Relaxed structures from a DFT study of these cases:
- a Ga dangling bond (backed by three N) with added O near the interface of Al2SiO5 on GaN(0001)
- a Ga dangling bond (backed by three N) near the interface of Al2SiO5 on GaN(0001)

They can include metastable forms and reference structures, such as a clean host or a free molecule. Learned potentials proposed many of the starting structures, and made any amorphous part.

A periodic cell (Al30Ga75H3N75O77Si15, net moment 1 μB), relaxed in r2SCAN:
275
Lattice="11.4785 0 0 -0.4415 11.47 0 0.5053 -0.5656 23.5528" pbc="T T T"
N 3.588 0.923 0.028
N 0.462 1.663 0.047
N 0.999 10.136 0.036
N 2.689 3.963 0.083
N 8.072 5.554 0.079
N 10.282 7.848 0.059
N 7.239 8.601 0.054
N 9.384 10.87 0.076
Ga 8.463 0.725 0.494
Ga 5.389 1.489 0.489
Ga 7.57 3.733 0.543
Ga 3.64 7.537 0.529
Ga 10.683 3.005 0.638
Ga 4.502 4.515 0.58
Ga 1.413 5.296 0.626
Ga 9.876 6.006 0.608
Ga 6.692 6.822 0.628
Ga 5.851 9.835 0.559
Ga 2.822 10.553 0.586
Ga 2.239 2.191 0.682
Ga 0.586 8.333 0.652
Ga 8.94 9.081 0.725
Ga -0.327 11.38 0.712
N 8.479 0.692 2.479
N 5.403 1.448 2.475
N 7.604 3.745 2.513
N 3.621 7.566 2.532
N 5.854 9.884 2.529
N 2.295 2.195 2.61
N 10.695 2.985 2.589
N 4.512 4.503 2.553
N 1.431 5.3 2.581
N 9.831 6.045 2.569
N 6.726 6.813 2.586
N 0.567 8.337 2.589
N 8.954 9.103 2.642
N 2.763 10.62 2.552
N -0.339 11.382 2.633
Ga 6.724 0.192 3.166
Ga 3.65 0.928 3.188
Ga 0.532 1.704 3.248
Ga 8.916 2.473 3.171
Ga 5.838 3.233 3.156
Ga 2.752 4.001 3.192
Ga 11.147 4.772 3.214
Ga 8.052 5.531 3.181
Ga 4.949 6.293 3.172
Ga 1.89 7.067 3.232
Ga 10.282 7.82 3.234
Ga 7.163 8.597 3.205
Ga 4.086 9.344 3.174
Ga 1.01 10.119 3.236
Ga 9.358 10.902 3.225
N 6.735 0.193 5.132
N 3.64 0.939 5.15
N 8.935 2.474 5.13
N 5.844 3.242 5.118
N 8.059 5.537 5.143
N 4.956 6.301 5.136
N 4.082 9.359 5.143
N 0.545 1.701 5.198
N 2.749 3.999 5.156
N 11.154 4.771 5.163
N 1.879 7.072 5.183
N 10.282 7.839 5.184
N 7.17 8.602 5.161
N 0.997 10.128 5.189
N 9.377 10.897 5.173
Ga 11.583 -0.084 5.839
Ga 8.501 0.701 5.794
Ga 5.402 1.467 5.766
Ga 2.32 2.216 5.806
Ga 10.698 2.99 5.788
Ga 7.609 3.749 5.763
Ga 4.519 4.518 5.766
Ga 1.441 5.284 5.802
Ga 9.829 6.049 5.783
Ga 6.719 6.809 5.771
Ga 3.652 7.577 5.797
Ga 0.568 8.35 5.837
Ga 8.938 9.108 5.802
Ga 5.842 9.876 5.783
Ga 2.765 10.628 5.816
N 8.525 0.703 7.746
N 5.393 1.48 7.713
N 10.713 2.998 7.739
N 7.616 3.753 7.718
N 4.513 4.524 7.723
N 9.845 6.06 7.728
N 6.715 6.813 7.728
N 5.843 9.884 7.739
N 11.578 -0.09 7.811
N 2.317 2.213 7.777
N 1.448 5.296 7.758
N 3.657 7.579 7.751
N 0.587 8.368 7.798
N 8.947 9.104 7.761
N 2.759 10.627 7.785
Ga 6.735 0.22 8.319
Ga 8.07 5.552 8.318
Ga 3.656 0.934 8.402
Ga 0.533 1.711 8.393
Ga 8.952 2.497 8.376
Ga 5.839 3.264 8.354
Ga 2.762 4.013 8.387
Ga 11.158 4.781 8.374
Ga 4.955 6.29 8.394
Ga 1.906 7.075 8.409
Ga 10.293 7.838 8.389
Ga 7.17 8.598 8.366
Ga 4.088 9.348 8.416
Ga 1.007 10.148 8.49
Ga 9.36 10.871 8.451
N 6.735 0.262 10.23
N 8.089 5.579 10.244
N 8.967 2.527 10.335
N 5.834 3.285 10.299
N 11.172 4.791 10.321
N 10.343 7.84 10.329
N 7.151 8.594 10.312
N 3.661 0.923 10.372
N 0.514 1.709 10.351
N 2.75 4.009 10.36
N 4.942 6.267 10.367
N 1.931 7.076 10.372
N 4.094 9.322 10.377
N 1.004 10.183 10.516
N 9.313 10.851 10.452
Ga 5.426 1.482 10.919
Ga 2.301 2.203 10.879
Ga 7.616 3.826 10.872
Ga 9.827 6.086 10.938
Ga 6.742 6.799 10.877
Ga 5.871 9.932 10.879
Ga 8.45 0.747 10.956
Ga 10.719 3.033 10.989
Ga 4.511 4.496 11.039
Ga 1.439 5.303 10.95
Ga 0.603 8.343 11.005
Ga 11.502 -0.046 11.054
Ga 3.679 7.555 11.07
Ga 8.907 9 11.064
Ga 2.842 10.614 11.133
O 5.99 10.51 12.556
O 2.279 2.033 12.738
O 7.476 3.891 12.715
O 9.727 5.479 12.693
O 6.691 6.426 12.669
O 9.084 8.202 12.676
O 8.38 1.207 12.793
O 5.46 1.846 12.771
O 1.097 8.214 12.823
O 11.119 0.409 12.884
O 11.19 3.158 12.882
O 4.096 4.165 12.915
O 1.202 5.52 12.853
O 3.367 10.412 12.888
O 3.755 7.158 13.018
Al 7.101 2.303 13.401
Al 0.666 1.768 13.522
Al 11.16 4.832 13.475
Al 3.888 2.221 13.589
Al 8.078 5.48 13.554
Al 9.528 0.28 13.833
Al 2.139 6.726 13.808
Al 5.498 7.104 13.789
O 8.144 10.247 13.862
Si 6.48 10.116 14.011
Si 0.614 8.913 14.238
O 5.996 8.624 14.372
Si 2.98 10.798 14.394
Si 4.187 4.723 14.468
O 8.403 7.017 14.484
Al 8.937 8.712 14.463
O 1.446 10.261 14.478
O 10.605 9.208 14.56
O 3.586 0.887 14.665
O 5.412 5.671 14.796
O 8.575 4.534 14.981
O 6.481 -0.326 15.142
O 7.09 2.368 15.074
O 4.068 3.229 15.144
O 2.856 5.49 15.091
O 1.132 7.572 15.115
O 0.881 1.712 15.185
O 11.134 5.245 15.234
O 9.754 0.873 15.395
O 3.612 10.248 15.866
Si 9.71 4.766 16.021
O 8.504 9.182 16.144
Al 11.52 6.77 16.449
Al 1.097 0.855 16.604
Si 6.692 2.43 16.577
Al 5.211 11.059 16.647
Al 3.693 2.357 16.749
O 5.341 1.496 16.851
O 10.075 3.39 16.86
O 0.787 10.604 16.901
Al 9.501 1.343 16.977
O 1.703 3.526 17.001
Al 2.716 5.021 16.991
O 9.701 6.122 16.96
O 6.585 3.881 17.216
O 2.728 0.98 17.32
O 1.419 6.19 17.426
O 11.142 8.184 17.401
Al 2.687 10.632 17.409
O 7.799 1.611 17.526
Si 8.164 9.656 17.598
Al 11.658 3.262 17.732
O 3.985 3.866 17.734
O 3.861 6.599 17.697
O 6.689 6.745 17.747
O 6.546 10.115 17.688
O 11.295 1.404 17.88
Si 0.394 9.442 17.978
O 9.418 -0.327 18.055
Al 8.416 6.732 18.189
O 2.027 9.057 18.2
O 4.245 10.797 18.228
Al 2.385 7.322 18.448
Si 5.299 6.878 18.522
Al 5.539 4.07 18.59
O 8.49 8.459 18.648
Al 10.709 0.122 19.213
O 11.286 4.113 19.203
Al 5.501 10.041 19.188
O 11.247 10.201 19.226
O 8.795 5.32 19.268
O 4.98 8.294 19.274
Al 7.524 1.721 19.378
O 9.134 2.553 19.477
O 6.176 2.798 19.632
O 5.343 5.564 19.556
Si 9.722 4.105 19.685
O 7.162 0.044 19.926
O 2.064 6.964 20.059
O 10.652 0.885 20.876
O 5.378 10.022 21.059
O 1.744 -0.369 21.302
O 7.631 1.939 21.346
O 1.393 2.565 21.299
O 10.082 3.823 21.313
O 2.324 4.721 21.302
O 9.389 7.305 21.285
O 6.363 7.48 21.34
O 8.06 9.831 21.342
O 4.593 2.595 21.419
O 2.938 9.057 21.355
Al 9.411 2.135 21.52
Si 6.223 2.918 21.514
O 6.689 4.459 21.492
Al 5.666 5.862 21.498
O 0.271 6.019 21.466
Si 2.423 6.348 21.496
O 4.053 6.683 21.505
Al 4.615 8.441 21.508
O 0.24 8.645 21.451
Si 6.783 10.793 21.462
Al 0.441 4.23 21.551
Al 0.806 0.983 21.737
Al 7.932 8.122 21.715
Al 3.032 3.195 21.789
Si 1.525 9.594 21.81
Si 10.873 7.316 21.852
H 4.042 0.359 22.56
H 8.543 5 22.611
H 9.892 10.222 22.61
N 7.188 -0.349 23.244
N 9.462 1.931 23.422
N 6.309 2.689 23.421
N 2.314 6.521 23.368
N 11.689 4.171 23.507
N 5.474 5.712 23.527
N 4.636 8.739 23.485

A periodic cell (Al30Ga75H3N75O77Si15, charge +1), relaxed in r2SCAN:
275
Lattice="11.4785 0 0 -0.4415 11.47 0 0.5053 -0.5656 23.5528" pbc="T T T"
N 3.579 0.931 0.036
N 0.987 10.146 0.045
N 0.455 1.673 0.064
N 2.684 3.974 0.09
N 8.064 5.565 0.092
N 10.271 7.858 0.071
N 7.229 8.609 0.07
N 9.373 10.878 0.089
Ga 8.452 0.734 0.499
Ga 5.38 1.496 0.493
Ga 7.563 3.743 0.549
Ga 3.629 7.543 0.538
Ga 10.675 3.017 0.647
Ga 4.496 4.523 0.585
Ga 1.408 5.309 0.635
Ga 9.866 6.018 0.621
Ga 6.682 6.83 0.64
Ga 5.841 9.844 0.57
Ga 2.809 10.562 0.594
Ga 2.232 2.202 0.688
Ga 0.576 8.342 0.662
Ga 8.931 9.091 0.739
Ga -0.338 11.389 0.723
N 8.465 0.703 2.489
N 5.391 1.458 2.481
N 7.592 3.761 2.523
N 3.609 7.576 2.546
N 5.841 9.895 2.542
N 2.283 2.207 2.618
N 10.683 2.998 2.601
N 4.501 4.516 2.56
N 1.419 5.313 2.594
N 9.818 6.06 2.586
N 6.715 6.827 2.602
N 0.551 8.348 2.602
N 2.747 10.63 2.564
N -0.354 11.391 2.647
N 8.941 9.115 2.659
Ga 6.709 0.204 3.171
Ga 3.636 0.94 3.189
Ga 0.52 1.716 3.249
Ga 8.903 2.486 3.171
Ga 5.826 3.245 3.155
Ga 2.742 4.013 3.192
Ga 11.134 4.787 3.221
Ga 8.041 5.546 3.193
Ga 4.938 6.304 3.177
Ga 1.875 7.081 3.24
Ga 10.268 7.834 3.249
Ga 7.15 8.611 3.216
Ga 4.073 9.356 3.179
Ga 0.994 10.128 3.246
Ga 9.343 10.915 3.234
N 6.715 0.207 5.142
N 8.917 2.491 5.133
N 5.829 3.257 5.121
N 4.947 6.316 5.146
N 3.623 0.952 5.153
N 0.53 1.712 5.202
N 2.738 4.011 5.158
N 11.136 4.789 5.178
N 8.048 5.559 5.165
N 1.859 7.089 5.197
N 10.261 7.858 5.209
N 7.155 8.622 5.182
N 4.067 9.374 5.154
N 0.975 10.135 5.206
N 9.355 10.912 5.192
Ga 11.564 -0.069 5.839
Ga 8.477 0.723 5.791
Ga 5.382 1.484 5.763
Ga 2.304 2.23 5.801
Ga 10.681 3 5.78
Ga 7.592 3.766 5.758
Ga 4.506 4.533 5.764
Ga 1.431 5.294 5.796
Ga 9.818 6.068 5.802
Ga 6.705 6.832 5.782
Ga 3.638 7.589 5.793
Ga 8.92 9.126 5.816
Ga 5.823 9.894 5.79
Ga 2.745 10.643 5.812
Ga 0.547 8.359 5.858
N 8.489 0.738 7.75
N 5.367 1.503 7.713
N 10.694 3.004 7.732
N 7.596 3.78 7.716
N 4.502 4.543 7.725
N 3.643 7.588 7.747
N 11.55 -0.079 7.821
N 2.297 2.225 7.775
N 1.443 5.3 7.751
N 9.841 6.09 7.769
N 6.705 6.851 7.756
N 0.55 8.366 7.845
N 8.919 9.137 7.806
N 5.817 9.906 7.762
N 2.728 10.641 7.785
Ga 6.703 0.25 8.316
Ga 8.052 5.571 8.311
Ga 3.633 0.949 8.394
Ga 0.517 1.722 8.388
Ga 8.932 2.533 8.367
Ga 5.823 3.284 8.351
Ga 2.755 4.019 8.382
Ga 11.163 4.777 8.352
Ga 4.943 6.305 8.395
Ga 1.901 7.069 8.403
Ga 10.243 7.88 8.428
Ga 7.145 8.635 8.393
Ga 4.047 9.358 8.397
Ga 9.324 10.923 8.441
Ga 0.979 10.158 8.487
N 6.692 0.296 10.236
N 8.083 5.603 10.236
N 0.505 1.687 10.349
N 8.946 2.6 10.332
N 5.822 3.305 10.299
N 11.214 4.724 10.294
N 3.639 0.933 10.368
N 2.756 4.001 10.355
N 4.966 6.273 10.371
N 1.986 7.032 10.358
N 10.475 7.687 10.448
N 7.077 8.658 10.379
N 4.015 9.325 10.362
N 9.249 10.992 10.443
N 0.967 10.172 10.515
Ga 5.729 9.991 10.846
Ga 8.391 0.871 10.935
Ga 5.391 1.522 10.923
Ga 2.283 2.208 10.879
Ga 7.582 3.87 10.894
Ga 9.849 5.927 10.892
Ga 6.751 6.814 10.881
Ga 10.722 3.002 10.992
Ga 4.501 4.505 11.04
Ga 1.453 5.282 10.956
Ga 0.731 8.324 11.015
Ga 11.483 -0.056 11.058
Ga 3.701 7.542 11.078
Ga 2.792 10.639 11.123
Ga 8.526 9.451 11.297
O 9.909 8.355 11.679
O 5.996 10.446 12.547
O 2.265 2.03 12.738
O 7.49 3.921 12.728
O 9.769 5.518 12.682
O 6.771 6.498 12.675
O 8.359 1.148 12.808
O 5.473 1.845 12.78
O 1.237 8.18 12.807
O 11.117 0.388 12.881
O 11.174 3.147 12.88
O 4.093 4.151 12.912
O 1.221 5.489 12.853
O 3.365 10.437 12.861
O 3.798 7.122 13.014
Al 7.125 2.327 13.408
Al 0.654 1.761 13.527
Al 11.168 4.822 13.488
O 8.239 9.971 13.542
Al 3.885 2.213 13.581
Al 8.154 5.581 13.62
Al 9.535 0.197 13.801
Al 2.175 6.686 13.805
Al 5.522 7.061 13.789
Si 6.506 10.015 13.976
Si 0.649 8.859 14.189
O 10.597 9.127 14.3
O 5.985 8.575 14.417
Si 2.976 10.79 14.375
Si 4.214 4.697 14.47
O 8.534 7.063 14.48
O 1.457 10.21 14.476
O 3.562 0.88 14.653
Al 8.988 8.649 14.71
O 5.459 5.623 14.774
O 8.638 4.492 14.948
O 7.146 2.342 15.078
O 4.102 3.202 15.137
O 2.89 5.47 15.095
O 1.125 7.528 15.084
O 6.231 11.067 15.133
O 0.835 1.698 15.19
O 11.166 5.215 15.248
O 9.703 0.738 15.386
O 3.674 10.252 15.816
Si 9.734 4.737 16.022
O 8.554 9.45 16.149
Al 11.536 6.735 16.444
Al 1.152 0.908 16.631
Si 6.747 2.421 16.578
Al 5.287 11.024 16.611
Al 3.791 2.325 16.74
O 5.409 1.451 16.81
O 10.079 3.34 16.847
O 0.833 10.643 16.878
Al 9.535 1.333 16.952
O 1.676 3.529 17.019
Al 2.718 4.995 17.005
O 9.742 6.071 16.998
O 6.594 3.869 17.21
O 2.79 0.99 17.311
O 11.142 8.233 17.261
O 1.435 6.194 17.428
Al 2.724 10.629 17.37
O 7.843 1.612 17.535
O 4.004 3.838 17.722
O 3.877 6.576 17.693
O 6.703 6.742 17.749
Si 8.195 9.717 17.658
O 6.573 10.109 17.713
Al 11.644 3.263 17.762
O 11.323 1.401 17.893
Si 0.415 9.45 17.914
O 9.425 -0.295 18.132
O 2.042 9.042 18.139
Al 8.427 6.704 18.191
O 4.274 10.78 18.184
Al 2.413 7.32 18.445
Si 5.31 6.872 18.522
Al 5.554 4.066 18.592
O 8.546 8.444 18.586
Al 10.756 0.124 19.237
O 11.267 4.135 19.213
Al 5.494 10.039 19.196
O 11.268 10.18 19.18
O 8.771 5.319 19.296
O 4.98 8.29 19.259
Al 7.539 1.715 19.389
O 9.137 2.561 19.513
O 6.185 2.791 19.629
O 5.349 5.559 19.557
Si 9.712 4.115 19.715
O 7.143 0.044 19.932
O 2.061 6.976 20.053
O 10.664 0.887 20.891
O 5.363 10.02 21.064
O 1.734 -0.361 21.303
O 1.39 2.577 21.313
O 10.084 3.835 21.338
O 2.315 4.733 21.309
O 9.379 7.308 21.295
O 6.353 7.484 21.349
O 8.044 9.826 21.338
O 7.627 1.933 21.359
O 4.59 2.607 21.418
O 2.925 9.057 21.366
Al 9.411 2.14 21.528
Si 6.221 2.919 21.52
O 6.684 4.461 21.499
Al 5.658 5.864 21.504
O 0.278 6.038 21.479
Si 2.409 6.362 21.497
O 4.044 6.687 21.509
Al 4.602 8.444 21.531
O 0.222 8.661 21.459
Si 6.769 10.793 21.467
Al 0.439 4.243 21.572
Al 7.921 8.121 21.735
Al 0.809 0.995 21.756
Al 3.031 3.209 21.794
Si 1.513 9.603 21.818
Si 10.864 7.329 21.863
H 4.032 0.365 22.568
H 8.537 5.014 22.624
H 9.885 10.229 22.622
N 7.178 -0.346 23.25
N 9.455 1.939 23.432
N 6.302 2.696 23.429
N 2.307 6.533 23.378
N 11.683 4.184 23.524
N 5.467 5.721 23.537
N 4.625 8.747 23.501

A periodic cell (Al30Ga75H3N75O77Si15, net moment 1 μB), relaxed in r2SCAN:
275
Lattice="11.4785 0 0 -0.4415 11.47 0 0.5053 -0.5656 23.5528" pbc="T T T"
N 3.587 0.921 0.024
N 7.238 8.602 0.048
N 0.997 10.131 0.04
N 0.463 1.664 0.057
N 2.692 3.961 0.074
N 8.069 5.552 0.075
N 10.28 7.845 0.054
N 9.382 10.87 0.074
Ga 8.459 0.723 0.495
Ga 5.385 1.49 0.486
Ga 7.566 3.733 0.547
Ga 3.634 7.535 0.52
Ga 10.684 3.008 0.638
Ga 4.502 4.514 0.573
Ga 1.411 5.295 0.611
Ga 9.875 6.001 0.596
Ga 6.689 6.823 0.621
Ga 0.585 8.326 0.648
Ga 5.847 9.832 0.554
Ga 2.82 10.551 0.585
Ga 2.241 2.191 0.679
Ga 8.939 9.079 0.72
Ga -0.329 11.378 0.712
N 8.47 0.687 2.479
N 5.396 1.444 2.471
N 7.595 3.74 2.514
N 4.507 4.498 2.546
N 3.615 7.561 2.525
N 5.846 9.88 2.524
N 2.291 2.192 2.606
N 10.688 2.981 2.587
N 1.424 5.294 2.57
N 9.824 6.038 2.561
N 6.719 6.809 2.579
N 0.56 8.33 2.584
N 8.947 9.099 2.637
N 2.757 10.616 2.55
N -0.346 11.378 2.632
Ga 6.713 0.186 3.164
Ga 3.643 0.924 3.187
Ga 0.527 1.702 3.241
Ga 8.909 2.468 3.167
Ga 5.829 3.227 3.155
Ga 2.747 3.997 3.185
Ga 11.141 4.769 3.206
Ga 8.044 5.526 3.175
Ga 4.942 6.288 3.165
Ga 1.883 7.06 3.224
Ga 10.273 7.814 3.226
Ga 7.154 8.592 3.198
Ga 4.079 9.338 3.17
Ga 1.003 10.112 3.229
Ga 9.35 10.897 3.22
N 6.719 0.182 5.131
N 3.629 0.932 5.149
N 8.923 2.465 5.127
N 5.831 3.23 5.117
N 2.741 3.99 5.148
N 8.046 5.527 5.138
N 4.945 6.291 5.129
N 4.072 9.35 5.139
N 0.538 1.698 5.19
N 11.143 4.763 5.156
N 1.866 7.064 5.174
N 10.265 7.83 5.177
N 7.156 8.594 5.154
N 0.987 10.12 5.181
N 9.363 10.892 5.168
Ga 11.573 -0.087 5.821
Ga 8.482 0.693 5.787
Ga 5.389 1.455 5.772
Ga 2.311 2.211 5.806
Ga 10.687 2.981 5.78
Ga 7.595 3.738 5.758
Ga 4.508 4.51 5.764
Ga 1.431 5.273 5.79
Ga 9.816 6.037 5.773
Ga 6.706 6.802 5.764
Ga 3.641 7.567 5.791
Ga 0.552 8.341 5.824
Ga 8.921 9.102 5.79
Ga 5.829 9.865 5.785
Ga 2.755 10.619 5.809
N 8.496 0.693 7.742
N 5.378 1.461 7.723
N 10.697 2.983 7.732
N 7.596 3.735 7.713
N 4.502 4.512 7.72
N 1.436 5.278 7.741
N 9.828 6.041 7.72
N 6.702 6.804 7.721
N 3.64 7.563 7.74
N 5.827 9.865 7.745
N 11.564 -0.089 7.788
N 2.306 2.207 7.78
N 0.555 8.358 7.784
N 8.922 9.102 7.751
N 2.746 10.615 7.776
Ga 6.713 0.197 8.335
Ga 8.046 5.534 8.304
Ga 3.636 0.92 8.408
Ga 0.522 1.703 8.389
Ga 8.937 2.483 8.366
Ga 5.818 3.249 8.356
Ga 2.753 4.01 8.394
Ga 11.154 4.764 8.357
Ga 4.942 6.28 8.397
Ga 1.883 7.061 8.392
Ga 10.257 7.827 8.358
Ga 7.153 8.581 8.372
Ga 4.066 9.328 8.418
Ga 9.35 10.877 8.417
Ga 0.987 10.143 8.461
N 8.066 5.545 10.229
N 6.71 0.223 10.259
N 8.953 2.5 10.328
N 5.811 3.261 10.306
N 11.172 4.766 10.309
N 1.879 7.071 10.329
N 10.266 7.822 10.31
N 7.152 8.569 10.337
N 3.633 0.906 10.386
N 0.503 1.7 10.354
N 2.744 4.014 10.367
N 4.936 6.258 10.355
N 4.071 9.298 10.37
N 9.312 10.87 10.412
N 0.973 10.179 10.467
Ga 7.594 3.794 10.849
Ga 8.434 0.728 10.941
Ga 5.401 1.462 10.922
Ga 2.287 2.211 10.883
Ga 9.82 6.034 10.853
Ga 6.712 6.767 10.904
Ga 0.55 8.34 10.929
Ga 5.835 9.886 10.896
Ga 10.705 3.015 10.982
Ga 1.435 5.313 10.974
Ga 8.912 9.044 10.975
Ga 11.498 -0.054 11.053
Ga 4.504 4.506 11.056
Ga 3.633 7.525 11.102
Ga 2.804 10.576 11.114
O 6.03 10.334 12.605
O 2.238 2.092 12.743
O 7.552 3.819 12.697
O 9.79 5.668 12.685
O 6.849 6.389 12.68
O 0.684 8.22 12.726
O 8.344 1.1 12.805
O 5.455 1.769 12.788
O 9.261 8.719 12.777
O 11.101 0.393 12.902
O 11.12 3.169 12.884
O 4.199 4.122 12.93
O 1.22 5.446 12.88
O 3.586 7.058 12.866
O 3.238 10.295 12.885
Al 7.099 2.25 13.399
Al 0.63 1.794 13.53
Al 11.142 4.851 13.493
Al 8.203 5.389 13.521
Al 3.866 2.155 13.598
Al 9.515 0.245 13.851
Al 2.314 6.487 13.863
O 8.197 10.121 13.985
Si 6.482 10.047 14.086
Si 0.619 8.673 14.239
Al 6.379 6.996 14.302
Si 2.816 10.701 14.377
Si 4.376 4.642 14.482
O 1.253 10.142 14.472
O 3.419 0.8 14.589
O 5.981 8.616 14.598
O 8.124 6.926 14.659
Al 8.958 8.499 14.694
O 8.873 4.402 14.83
O 5.635 5.516 14.856
O 10.71 8.252 14.984
O 6.516 -0.302 15.139
O 7.114 2.398 15.068
O 4.153 3.133 15.135
O 3.048 5.387 15.13
O 1.492 7.527 15.051
O 0.814 1.724 15.202
O 11.232 5.307 15.244
O 9.732 0.807 15.428
O 3.548 10.23 15.831
Si 9.821 4.782 16.017
Al 11.521 6.93 16.313
O 8.624 9.226 16.257
Al 5.649 -0.398 16.631
Al 1.104 0.851 16.604
Si 6.71 2.429 16.572
O 5.352 1.499 16.846
Al 3.685 2.395 16.793
O 10.157 3.418 16.886
O 9.674 6.141 16.919
O 0.769 10.597 16.921
Al 9.533 1.365 16.998
O 1.796 3.501 17.027
Al 2.77 5.054 16.988
O 6.646 3.883 17.213
O 2.741 0.975 17.305
O 1.422 6.199 17.332
Al 2.692 10.627 17.396
O 7.818 1.606 17.517
O 11.238 8.13 17.589
O 4.052 3.903 17.73
O 3.855 6.618 17.711
O 6.68 6.76 17.71
Si 8.186 9.681 17.692
O 6.569 10.128 17.695
Al 0.254 3.279 17.756
O 11.324 1.416 17.894
O 9.426 -0.305 18.134
Si 0.427 9.462 18.056
Al 8.42 6.723 18.17
O 2.067 9.096 18.244
O 4.26 10.797 18.192
Al 2.325 7.322 18.407
Si 5.299 6.899 18.518
Al 5.601 4.098 18.585
O 8.467 8.443 18.705
Al 10.735 0.168 19.246
O 11.332 4.099 19.246
O 8.816 5.305 19.242
Al 5.503 10.057 19.186
O 5.007 8.312 19.277
O 11.28 10.256 19.279
Al 7.547 1.722 19.374
O 9.168 2.539 19.449
O 6.205 2.81 19.624
O 5.381 5.587 19.55
Si 9.742 4.094 19.673
O 7.146 0.055 19.93
O 2.057 6.95 20.027
O 10.668 0.905 20.908
O 5.363 10.034 21.061
O 1.77 -0.364 21.324
O 7.652 1.953 21.337
O 1.412 2.559 21.291
O 10.075 3.826 21.309
O 2.326 4.721 21.288
O 9.387 7.3 21.285
O 6.357 7.489 21.348
O 8.051 9.837 21.337
O 4.606 2.606 21.402
O 2.928 9.033 21.355
Al 9.422 2.141 21.544
Si 6.236 2.925 21.506
Al 0.447 4.228 21.517
O 6.696 4.468 21.49
Al 5.666 5.868 21.494
O 0.279 6.024 21.461
Si 2.417 6.352 21.472
O 4.05 6.68 21.486
Al 4.614 8.44 21.499
O 0.235 8.65 21.45
Si 6.772 10.796 21.464
Al 7.931 8.125 21.705
Al 0.825 0.986 21.752
Al 3.044 3.2 21.779
Si 10.873 7.316 21.847
Si 1.526 9.591 21.816
H 4.038 0.354 22.556
H 8.536 4.994 22.608
H 9.891 10.225 22.608
N 7.184 -0.346 23.243
N 9.459 1.931 23.435
N 6.31 2.689 23.413
N 2.313 6.52 23.356
N 11.688 4.167 23.489
N 5.471 5.712 23.521
N 4.632 8.738 23.48
